Formula	Symmetry	Case	Functional	Remark	Result
the aqueous conversion of [Co(C4H5NO4)(H2O)3] (octahedral, quartet, ligand bound by 1 amine N and 2 carboxyl O) to [Co(C4H5NO4)(H2O)2] (trigonal bipyramidal, quartet, ligand bound by 1 amine N and 2 carboxyl O)	-	balanced by liquid water; ligand, in any protonation state: iminodiacetate	LC-ωPBE-D3(BJ)/SMD//B3LYP-D4 with no outer waters	not checked against measurements	standard Gibbs energy change at 25 °C 4.5 kJ/mol
C dangling bond (three Si back bonds) near the interface of SiO2 with the polar faces of 4H-SiC	-	0.8 Å into the 4H-SiC from interface 2, the C face, (000-1), of 4H-SiC against SiO2, total charge 0, reaction: among the atoms of C• + HCl, a step that breaks Cl-H and forms Si-Cl and O-H	HISS	one path at one site in one model; not checked against measurements	reaction energy (final less initial state) 1.31 eV
amorphous InZnO_x (In/Zn = 2/1)	-	In atom (with a share of the trapped electrons; neighbours O at 2.12, 2.24, 2.31 and 2.32 Å; nearest metal In at 3.04 Å; 1.41 Å from the defect) at an O vacancy (charge 0; the missing O was bonded to 3 In; nearest metals In at 1.4 Å, In at 2.1 Å, In at 2.4 Å, In at 3.3 Å and In at 3.3 Å)	LAK ΔSCF on r²SCAN geometries	not checked against measurements; a learned potential made the glass	core-level In 3d binding-energy shift (relative to its element's mean in the defect-free film) -0.02 eV
gas-phase dissociative electron attachment e⁻ + MoCp(OMe)2 → MoCp(OMe) + OCH3⁻	-	-	B2GP-PLYP-D3(BJ)//ωB97X-D3(BJ)	not checked against measurements	thermochemical threshold energy at 0 K 1.73 eV
gas-phase dissociation WMe3 → WMe2 + CH3	-	-	B2GP-PLYP-D3(BJ)//ωB97X-D3(BJ)	not checked against measurements	bond dissociation energy at 0 K 3.00 eV
SiC(CH3)(NCH3)2 on Ru(10-11)	-	-	rev-vdW-DF2	-	net Bader charge on the adsorbate -0.24 e; work function change on adsorption (one adsorbate per 0.93 nm²) -1.30 eV; highest harmonic wavenumber of the adsorbate 3049 cm-1
Re single atom on freestanding 1H-MoS2 (monolayer) with a 21.8° tilt grain boundary of 5-7 dislocation cores and S-S bonds	-	-	rev-vdW-DF2 on r²SCAN+rVV10 geometries	the same calculation in r2SCAN+rVV10 missed its lab check; a second code binds it more weakly	binding energy (at its deepest site, against the free atom, positive if bound) 8.10 eV
platinum	Fm-3m	B–vacancy complex, B at a site neighboring 5 Pt	r²SCAN	not checked against measurements; run without spin, though r2SCAN would give the crystal moments	binding energy of interstitial B to the vacancy (positive if they attract, without zero-point energy) 0.21 eV; binding energy of interstitial B to the vacancy (positive if they attract, with zero-point energy) 0.21 eV
InGaZnO4 in a low-density amorphous state at 4.75 g/cm³	-	H atom (neighbours Zn at 1.63 Å (which has 2 O), In at 1.97 Å (5 O); nearest O at 2.86 and 2.88 Å) at an O vacancy holding one H (charge 0; as H on metal; the missing O was bonded to 2 In and 1 Zn; nearest metals Zn at 1.7 Å, In at 2.3 Å, In at 2.4 Å, Ga at 3.2 Å and Ga at 3.7 Å)	HSE06 on r²SCAN geometries	a learned potential made the glass; this form is never the stable one in HSE06	net s spin on the atom (in its PAW sphere) 0.021 electrons
Co/Si-terminated CoSi(100) with adsorbed Si3H8	-	-	rev-vdW-DF2	an adsorbate has partly split; some starts fell apart, so it may be short-lived	zero-point energy change on adsorption -0.02 eV; net Bader charge on the adsorbate 0.05 e; work function change on adsorption (one adsorbate per 1.17 nm²) -0.01 eV; highest harmonic wavenumber of the adsorbate 2144 cm-1
a shorted capacitor of wurtzite Al0.67Sc0.33N (0001) between Cu(111) electrodes	-	8 cation planes thick, ordered alloy with zigzag chains of the rarer cation, fcc Cu strained to fit the film, abrupt single-domain model	RPBE on r²SCAN+rVV10 geometries	the same calculation in r2SCAN+rVV10 missed its lab check; includes any change in the interface's bonding	change in the electron barrier on polarization switching (pointing away from the electrode minus toward it) 0.26 eV
hydroxylated m-ZrO2(-111) with 4.5 × 10¹⁴ bridging OH/cm²	-	reaction O-H* + MoO2Cl2 → O-MoO2Cl* + HCl at a full inhibitor layer of acetic acid (bound by AcOH + OH* → C2H3O2* + H2O; 4.5 per nm²), less one molecule per cell,, surface cell area 1.33 nm², p = 10 Pa	transition-state theory on optB88-vdW//r²SCAN+rVV10	not checked against measurements; with estimated vibrations	log10 of the net rate per site in s⁻¹, ignoring competing reactions (250 °C) 1.3; log10 of the net rate per site in s⁻¹, ignoring competing reactions (400 °C) 3.3; log10 of the net rate per site in s⁻¹, ignoring competing reactions (550 °C) 2.7